Calculated properties

Al5 Fe1 Y1 (space group P4/mmm, tetragonal) by r²SCAN → volume 17.5 Å^3/atom